Calculated properties

The (N_O–Zr_Hf) defect complex in monoclinic hafnium(IV) oxide (P21/c) (charge +2, spin 1/2, on the O site with 3 Hf at a mean 2.08 Å, about C1 symmetry, nucleus: O with 1 Zr at 2.07 Å and 2 Hf at 2.08 to 2.15 Å, 2.62 Å from the atom with the most spin) was studied in DD-PBE0 on HSE06 geometries, where its isotropic ¹⁷O hyperfine coupling a equals -4.86 MHz, its axial ¹⁷O hyperfine coupling b (A∥ = a + 2b) equals -5.27 MHz, its quadrupole coupling eQVzz/h of ¹⁷O equals 0.70 MHz and its net spin on the atom (in its Voronoi cell) equals 0.032 electrons. F on O's site next to Zr on Al's site in α-Al2O3 (R-3c) (charge +1, spin 1/2, about C1 symmetry, nucleus: O with 4 Al at 1.89 to 2.02 Å, 3.04 Å from the atom with the most spin) was studied in HSE06, where its isotropic ¹⁷O hyperfine coupling a equals -11.9 MHz, its axial ¹⁷O hyperfine coupling b (A∥ = a + 2b) equals -1.30 MHz, its quadrupole coupling eQVzz/h of ¹⁷O equals 2.51 MHz, its field-gradient asymmetry η equals 0.15, its net spin on the atom (in its Voronoi cell) equals 0.012 electrons and its net s spin on the atom (in its PAW sphere) equals 0.001 electrons. Within r²SCAN on HSE06 geometries, Mg on Hf's site next to interstitial H in HfZrO4 (Pc) (polar orthorhombic phase, Hf and Zr in alternate (001) planes, charge 0, spin 1/2, about C1 symmetry, nucleus: O with 1 Mg at 2.10 Å, 1 Hf at 2.27 Å and 1 Zr at 2.27 Å, with the most spin) (remark: this charge is never the stable one; in a test radical the isotropic part was over 25% off the all-electron value) is found to have an isotropic ¹⁷O hyperfine coupling a of -92.5 MHz and an axial ¹⁷O hyperfine coupling b (A∥ = a + 2b) of -116 MHz. The (Ga_In–Mg_In) defect complex in bixbyite diindium trioxide (Ia-3) (charge 0, spin 1/2, on the In site with 6 O at a mean 2.18 Å and the In site with 6 O at a mean 2.19 Å, about C1 symmetry, nucleus: O with 1 Mg at 2.09 Å and 3 In at 2.18 to 2.29 Å, 2.58 Å from the atom with the most spin) was studied in DD-PBE0 on HSE06 geometries (remark: a lower, rearranged state exists), where its isotropic ¹⁷O hyperfine coupling a equals -25.7 MHz, its axial ¹⁷O hyperfine coupling b (A∥ = a + 2b) equals -24.8 MHz, its quadrupole coupling eQVzz/h of ¹⁷O equals 1.72 MHz and its net spin on the atom (in its Voronoi cell) equals 0.147 electrons. C_O in monoclinic gallium sesquioxide (charge -1, spin 1/2, on the O site with 3 Ga at a mean 1.87 Å, about Cs symmetry, nucleus: O with 3 Ga at 1.87 to 1.94 Å, 3.06 Å from the atom with the most spin, mean of 2 alike) was studied in DD-PBE0 on HSE06 geometries, where its isotropic ¹⁷O hyperfine coupling a equals -7.17 MHz, its axial ¹⁷O hyperfine coupling b (A∥ = a + 2b) equals -2.25 MHz, its quadrupole coupling eQVzz/h of ¹⁷O equals 4.96 MHz and its net spin on the atom (in its Voronoi cell) equals 0.012 electrons. Ga_Zr in monoclinic zirconium(IV) oxide (P21/c) (charge +2, spin 3/2, about C1 symmetry, nucleus: O with 3 Zr at 2.09 to 2.17 Å and 1 O at 2.30 Å, 5.15 Å from the atom with the most spin) was studied in DD-PBE0 on HSE06 geometries (remark: a lower, rearranged state exists), where its isotropic ¹⁷O hyperfine coupling a equals -15.2 MHz, its axial ¹⁷O hyperfine coupling b (A∥ = a + 2b) equals -16.6 MHz, its quadrupole coupling eQVzz/h of ¹⁷O equals -4.62 MHz and its net spin on the atom (in its Voronoi cell) equals 0.307 electrons. Within DD-PBE0 on HSE06 geometries, F on O's site next to Y on Ge's site in alpha-quartz GeO2 (P3121) (charge -1, spin 1/2, about C1 symmetry, nucleus: O with 2 Ge at 1.73 to 1.78 Å, 1.78 Å from the atom with the most spin) (remark: this charge is never the stable one) is found to have an isotropic ¹⁷O hyperfine coupling a of -59.6 MHz, an axial ¹⁷O hyperfine coupling b (A∥ = a + 2b) of -8.26 MHz, a quadrupole coupling eQVzz/h of ¹⁷O of -7.62 MHz and a net spin on the atom (in its Voronoi cell) of 0.051 electrons. The (Hf_Si–S_O) defect complex in quartz (silicon(IV) oxide) (P3221) (charge +3, spin 1/2, about C1 symmetry, nucleus: O with 2 Si at 1.59 to 1.64 Å, 3.89 Å from the atom with the most spin) was studied in PBEsol on HSE06 geometries, where its isotropic ¹⁷O hyperfine coupling a equals -4.12 MHz, its axial ¹⁷O hyperfine coupling b (A∥ = a + 2b) equals -1.03 MHz, its quadrupole coupling eQVzz/h of ¹⁷O equals -5.42 MHz and its net spin on the atom (in its Voronoi cell) equals 0.006 electrons. Within PBEsol on HSE06 geometries, Re_Mg in magnesium monoxide (charge +2, spin 3/2, about Oh symmetry, nucleus: O with 1 Re at 2.04 Å and 5 Mg at 2.15 to 2.22 Å, 2.04 Å from the atom with the most spin, mean of 6 alike) is found to have an isotropic ¹⁷O hyperfine coupling a of -0.58 MHz, an axial ¹⁷O hyperfine coupling b (A∥ = a + 2b) of 3.27 MHz, a quadrupole coupling eQVzz/h of ¹⁷O of -2.86 MHz and a net spin on the atom (in its Voronoi cell) of 0.134 electrons.